Compound, Space group, Case, Theory, Remark, Result
pristine (111) facet of Al, -, "ordered monolayer of the carboxylic acid C7H6O2 (R-COOH → RCOO* + ½ H2, R = phenyl), molecular coverage 4.84 nm⁻², 2 per periodic cell", rev-vdW-DF2, -, mean number of bonds to the surface 2 per molecule; mean bond length from the molecule's O to the surface's Al 1.91 Å
Cl-exchanged Ge(111):H (one H per top Ge atom) with 4.8 H per nm² converted to Cl, -, "removal of one surface atom as GeCl4(g), 1.25 nm² supercell", r2SCAN+rVV10, not checked against measurements; an upper bound, "removal energy (at the easiest site found, with any ligands taken from the surface) 5.53 eV"
gaseous Sn(OH)(acac), -, name: (acetylacetonato)(hydroxo)tin, binary-encounter-Bethe (BEB) theory on G0W0 levels//ωB97X-D3(BJ), not checked against measurements, electron energy at the peak of the ionization cross section 78 eV
"hydroxylated α-Al2O3(1-102), with 4.1 terminal OH and 4.1 bridging OH per nm²", -, "band of the bend of OH bonded to three Al (the 4th highest in wavenumber of 4 such; 2 modes per cell) at the reacting site after the step O-H* + SiMe3(NMe2) → O-SiMe3* + HNMe2, 1.2 nm² cell", PBEsol, not checked against measurements; the product may have lower forms, "infrared intensity (per cell, field normal to the surface) 32 km/mol"
splitting of surface-bound H2O2 into 2 surface-bound OH fragments on iridium(111) with a pre-existing chlorine coverage of 7.8 atoms per nm², -, supercell area of 1.03 nm², harmonic transition-state theory on optB88-vdW//rev-vdW-DF2, "the same calculation in rev-vdW-DF2 missed its lab check on clean surfaces' barriers; the layer rearranges into a higher form than its reference, and a lower one may exist; the saddle has no imaginary mode on a rigid slab; the search may have missed a lower arrangement of the layer; the saddle is mainly another motion than the bond's breaking", "log10 of the forward rate constant in s⁻¹ (200 °C) 11.1; log10 of the forward rate constant in s⁻¹ (300 °C) 11.4; log10 of the forward rate constant in s⁻¹ (400 °C) 11.6; log10 of the backward rate constant in s⁻¹ (300 °C, per site at unit coverages) -5.5"
HfZrO4, #7, "Hf-site Sc neighboring O-site N (Sc_Hf–N_O), polar orthorhombic phase, Hf and Zr in alternate (001) planes, charge +2, at a 3-fold site of O, C1 symmetry, atom: the defect's N, with 2 O, 1 Sc and 1 Hf as neighbours", r2SCAN, -, "single-atom (Einstein) wavenumber (stiffest axis, with all other atoms held) 790 cm-1; single-atom (Einstein) wavenumber (middle axis, with all other atoms held) 563 cm-1; single-atom (Einstein) wavenumber (softest axis, with all other atoms held) 539 cm-1"
amorphous In-Zn-O with In:Zn = 2:1, -, "H atom (neighbours Zn at 1.61 Å (which has 3 O), Zn at 1.66 Å (3 O); nearest O at 2.54 and 2.55 Å) at an O vacancy holding one H (charge 0; as H on metal; the missing O was bonded to 2 In and 2 Zn; nearest metals Zn at 1.8 Å, Zn at 2.1 Å, In at 2.5 Å, In at 2.8 Å and In at 3.1 Å)", r2SCAN, a learned potential made the glass; it may ionize in a larger cell; this form is never the stable one in HSE06, net s spin on the atom (in its PAW sphere) 0.009 electrons
h-BN, -, "N-site C neighboring B-site Be (C_N–Be_B), at the measured lattice, charge 0, spin 1, about C2v symmetry, nucleus: Be with 2 N at 1.51 Å and 1 C at 1.76 Å, part of the defect, 1.76 Å from the atom with the most spin", HSE06, the ground state is unsure, net p spin on the atom (in its PAW sphere) 0.111 electrons